First-principles data

With HSE06 on r²SCAN geometries, we obtain for a Ga atom (neighbours O at 1.84, 1.85, 1.90 and 1.91 Å; nearest metal Zn at 3.07 Å; 2.88 Å from the defect) at interstitial H (charge +1; as a hydroxyl; nearest metals In at 2.4 Å, In at 2.6 Å, Ga at 2.9 Å, Ga at 3.0 Å and Zn at 3.2 Å) in amorphous InGaZnO4 of low density (5.24 g/cm³) (remark: such values missed their lab check; a learned potential made the glass) a C_Q (e²qQ/h) of ⁷¹Ga of 29.3 MHz and an electric field gradient asymmetry parameter of 0.27. With r²SCAN+rVV10, we obtain for the reaction OH* + MeSO3H → O3SMe* + H2O (surface group's replacement) on hydroxylated α-Al2O3(0001) with 15.3 bridging OH/nm² (surface cell area 1.37 nm²) a ZPE contribution to the adsorption energy of the precursor state before reaction of -0.01 eV and a change in zero-point energy from the separated reactants to the separated products of -0.12 eV. Calculations on an unsupported 5-cation-layer (111) slab cleaved from ferroelectric o-HfO2 (Pca21) (polar axis ∥ c, biaxial strain ε = -1.5%, uncapped) with r²SCAN+rVV10 (remark: not checked against measurements) yield a mean M–(μ_2-O) bond distance on the face with positive bound charge of 2.01 angstrom, a mean Bader charge of 2-coordinate oxygen at the positively polarised face of -1.29 e, a mean M–(μ_3-O) bond distance on the face with positive bound charge of 2.15 angstrom, a mean Bader charge of 3-coordinate oxygen at the positively polarised face of -1.34 e, a mean M–(μ_4-O) bond distance on the face with positive bound charge of 2.16 angstrom and a mean Bader charge of 4-coordinate oxygen at the positively polarised face of -1.34 e. Calculations on a Cl atom (in Cl3Hf; bonded to Hf) of the adsorbed product of the step HfCl4 → HfCl3* + Cl* on bare hexagonal La2O3(0001) surface (adsorbate coverage of 0.83 per nm²) with r²SCAN on r²SCAN+rVV10 geometries (remark: the product may have lower forms) yield a ground-state q_Bader(Cl) of -0.67 e. Calculations on H2O adsorbate on a bare β-Si3N4(0001) slab (molecular adsorption, coverage 0.67 nm⁻²) with RPA+rSE@PBEsol//r²SCAN+rVV10 (remark: not checked against measurements; the search probably missed a loosely bound state; the surface is metastable, as it has a lower form; at best metastable, as a reacted form is lower in r2SCAN+rVV10) yield an adsorption energy, defined as E(adsorbate/surface) − E(surface) − E(free adsorbate) of 1.06 eV. Calculations on the etch step (*Si)SiF3 + HF(g) + HF(g) → *SiH + HF(g) + SiF4(g) (HF breaking the last Si-Si back bond, with a second HF as the proton's relay; once the site has reacted with 2 HF) on Si(110) surface with each topmost Si atom bonded to one H atom (1.25 nm² supercell) with r²SCAN+rVV10 (remark: not checked against measurements; may include the relief of strain in an etched pit) yield an overall reaction energy (isolated reactants to isolated products) of -2.60 eV, a ΔE (separated reactants → adsorbed products) of -3.09 eV and a ΔE for desorbing both volatile reaction products of 0.50 eV. Calculations on the reaction Ru(PhEt)(Et-chd·H)* + H2 → RuH(PhEt)(Et-chd·H)* + H* (with that H on an atom that held the fragment) on methylated amorphous SiO2 (a model of SiOCH), with 2.8 Si-CH3 and 1.4 OH per nm², carrying the product of O-H* + Ru(PhEt)(Et-chd) → O-Ru(PhEt)(Et-chd·H)* (1.45 nm² cell) with r²SCAN+rVV10 (remark: not checked against measurements; a lower path may exist; one patch of a glass that a learned potential made; the slab may have a lower form) yield a surface reaction barrier starting from the adsorbed state of 1.16 eV and a saddle-point energy relative to the isolated reactants of 1.11 eV. Calculations on 2H-MoSe2 (P63/mmc) with Nb on 4.17% of the Mo sites (6.7×10²⁰ cm⁻³) (bulk layered crystal, periodic array of neutral dopants, at the undoped r2SCAN+rVV10 lattice, no spin-orbit coupling) with TASK on r²SCAN+rVV10 geometries (remark: the same calculation in HSE06 missed its lab check; the sampled k-points may miss some valleys) yield an optical effective mass m*_opt of the dopant-free host with as many holes and a uniform neutralizing background of 0.951 mₑ and an unscreened plasma energy of the undoped host at the same hole concentration with a jellium background of 0.988 eV. With TASK on r²SCAN geometries, we obtain for ZnO (P63mc) at a doping level of 2.6×10²¹ cm⁻³ (6.25% substitution of O by Br) (periodic dopants in charge state q = 0, undoped lattice parameters from r2SCAN, w/o SOC) (remark: not checked against measurements) a doped-to-undoped band velocity ratio at the Fermi surface, corrected for supercell band folding of 0.98, a Fermi-surface spectral weight of the unfolded band of 80 %, a Br band character at EF of 1.7 % and a host band weight on the substitution site before doping (at the Fermi surface) of 3.6 %. Calculations on Si-site Cd in 4H-SiC [P63mc] (Si(h) site, total magnetization 3 μ_B (q = +1) and 2 μ_B (q = 0)) with DD-r²SCAN (remark: such barriers missed their lab check, and real ones can be far lower) yield a classical thermal barrier for hole capture from the 1D configuration-coordinate model, starting charge state 0 of 0.15 eV and a Marcus barrier for valence-band hole capture by the 0 charge state of 0.11 eV. Calculations on Al_W at the 1/2⟨111⟩ screw dislocation in W [Im-3m] (1/2⟨111⟩ dislocation, line along ⟨111⟩, one defect every 8.2 Å along the dislocation) with r²SCAN on PBEsol geometries (remark: this method missed its lab check) yield a dislocation binding energy Eb (Eb > 0 means attraction) of 0.53 eV. With r²SCAN+rVV10, we obtain for HBr on the rutile SnO2 (110) surface, bare (coverage 0.78 per nm², reacted: split into Br (on Sn) and H (on O), 1 Br-H bond opened) a shortest bond from adsorbate Br to surface Sn of 2.55 angstrom, a shortest bond from adsorbate H to surface O of 0.98 angstrom and a shortest H···Br hydrogen-bond distance (surface O-H donor) of 2.47 angstrom. With PBEsol, we obtain for HfO2, tetragonal, S.G. P42/nmc, cation sites 3.12% Lu and 3.12% Ta (fully relaxed, single Hf30LuTaO64 SQS) (remark: the same calculation in r2SCAN+rVV10 missed its lab check) an energy above the polar orthorhombic phase (Pca2_1) of 70.2 meV per formula unit. With spin-polarized r²SCAN+rVV10 on geometries relaxed without spin, we obtain for an MFM capacitor at 0 V (ferroelectric: tetragonal P4mm BaTiO3 (001), both electrodes: Cr (001)) (16 cation planes thick, ending in TiO2 below and BaO above, bcc Cr strained to fit the film, single domain, polarized away from the top interface, reached by spontaneous reversal from the opposite polarity) (remark: the same calculation in HSE06 missed its lab check; carriers spilled into the film in r2SCAN+rVV10, so barriers and fields reflect a pinned band edge, not the interface) a φBn at the interface where P points from the electrode into the film of -0.48 eV, an electron Schottky barrier height with polarization pointing toward the interface of 0.05 eV, a hole Schottky barrier height with polarization pointing away from the interface of 2.72 eV and a Schottky barrier for holes ΦBp (P toward the contact) of 2.19 eV. Calculations on aqueous-phase [Bi(HO2)2(H2O)4]+ (roughly octahedral, singlet, ligand bound by 2 O, protonated at O ×2; ligand, in any protonation state: peroxide) with ωB97M-V/SMD//B3LYP-D4 with no outer waters yield a partial charge on Bi from IAO population analysis of 1.76 e, a mean q_IAO per HO2 ligand of -0.60 e, an average IAO charge per water ligand of 0.11 e and a most positive IAO partial charge among the hydrogen atoms of 0.435 e. Calculations on HCl + Ge(OH)3(NH2) → NH3 + GeCl(OH)3 (in water) (pure water as a continuum only, non-dissociated solutes at 1 mol/L) with LC-ωPBE-D3(BJ)/SMD//B3LYP-D4 (remark: checked against only a few measurements) yield a ΔG_rxn at 25 °C of -45.0 kJ mol⁻¹. With r²SCAN+rVV10, we obtain for a 3-layer stack of H-MoTe2 in AbA BcB AbA stacking (bottom-up stacking notation, uppercase anions) (remark: not checked against measurements) a layer 2 character of the conduction-band minimum (bottom layer = 1) of 41 % and a layer 3 character of the conduction-band minimum (bottom layer = 1) of 30 %. With r²SCAN+rVV10, we obtain for ZrO2 with the monoclinic P21/c structure and 12.5% cationic substitution by Ti (polar-phase (001) in-plane lattice, ε∥ = 0%, this phase in its lowest-energy epitaxial orientation, single quasirandom Zr28Ti4O64 supercell) a CN_eff(Ti) of 6.0, a mean bond distance of Ti to its bonded neighbours of 2.019 angstrom, a CN_eff(Zr) of 6.7, a mean bond distance of Zr to its bonded neighbours of 2.138 angstrom, a CN_eff(O) of 3.4 and a mean bond distance of O to its bonded neighbours of 2.122 angstrom. With r²SCAN+rVV10 on rescaled rev-vdW-DF2 geometries, we obtain for the Cu_Ru defect 4.2 Å beneath the Al/Ru-terminated (110) surface of RuAl (remark: the same calculation in rev-vdW-DF2 missed its lab check on pure metals; the slab may have a lower magnetic state) a ΔE_sub (Cu from Cu(s), Ru to Ru(s)) of 0.30 eV. With scalar-relativistic LDA, we obtain for an isolated pair of neutral N and Cr atoms (lowest electronic state found, relative to the separate atoms) (remark: not checked against measurements) an E_int at R = 0.35 Å of 994.0 eV, an E_int at R = 0.4 Å of 715.4 eV, an E_int at R = 0.45 Å of 522.9 eV, an E_int at R = 0.5 Å of 380.9 eV, an E_int at R = 0.6 Å of 201.1 eV and an E_int at R = 0.7 Å of 105.4 eV. Calculations on an O atom (bonded to 1 In, 1 Ga and 1 Zn; 3.27 Å from the defect) at an O vacancy holding two H (charge +2; as one H on metal and a hydroxyl; the missing O was bonded to 2 In and 1 Zn; nearest metals In at 1.9 Å, Zn at 2.3 Å, In at 2.6 Å, Ga at 2.9 Å and Ga at 3.3 Å) in In-Ga-Zn oxide (amorphous, 3:2:1 metal atomic ratio) with HSE06 on r²SCAN geometries (remark: such values missed their lab check; a learned potential made the glass) yield a ¹⁷O C_Q of 6.37 MHz. With PBEsol, we obtain for P→Al substitution (P in place of Al) at the Σ3 (111)[1-10] symmetric tilt GB in CsCl-structure IrAl (areal solute density 1/0.62 nm⁻²) (remark: not checked against measurements) an E_seg,min (from a substitutional site in bulk IrAl, negative if bound) of -1.90 eV. With r2SCAN, we obtain for interstitial O at the asymmetric 53° grain boundary (12 -10 -2 3)/(-4 -6 10 13) in hcp Ru (site ranked 3 of 161 from the most stable by a learned potential, 0.77 solute atoms per nm²) (remark: not checked against measurements) a solute segregation energy with respect to the most stable solute site in bulk Ru (negative for attraction) of -2.41 eV. With rev-vdW-DF2, we obtain for atomic H adsorbed on Mo(321) precovered with 7.8 H per nm² (1.67 nm² cell) a shortest H–Mo bond length between adsorbate and surface of 1.88 angstrom.